transition-state theory on HSE06-D3(BJ)//r2SCAN+rVV10 gives bis(ethylbenzene)molybdenum adsorbed on a full inhibitor layer of bis(dimethylamino)dimethylsilane (bound by SiMe2(NMe2)2 + H* → SiC4H12N* + C2H7N; 1.8 per nm²) on amorphous Al2O3 with 7.2 OH per nm² (1.11 nm² cell, gas at 10 Pa) (remark: not checked against measurements; crowded by its periodic images; one patch of a glass that a learned potential made; the slab has a lower form; with estimated vibrations) a base-10 logarithm of the equilibrium fractional coverage of the intact adsorbate at 250 °C, without reactions of -7.0. r2SCAN+rVV10//rev-vdW-DF2 predicts that CH3O/NiSi(111), Ni/Si-terminated surface (in-plane cell area 1.16 nm²) (remark: not checked against measurements) has a mean energy of formation per adspecies at a surface density of 0.9 nm⁻², relative to CH4(g), H2O(g) and H2(g) of -0.44 eV, a mean energy of formation per adspecies at a surface density of 2.6 nm⁻², relative to CH4(g), H2O(g) and H2(g) of -0.44 eV, a mean energy of formation per adspecies at a surface density of 4.3 nm⁻², relative to CH4(g), H2O(g) and H2(g) of -0.25 eV, a mean energy of formation per adspecies at a surface density of 5.2 nm⁻², relative to CH4(g), H2O(g) and H2(g) of -0.22 eV and a mean energy of formation per adspecies at a surface density of 7.8 nm⁻², relative to CH4(g), H2O(g) and H2(g) of 0.01 eV.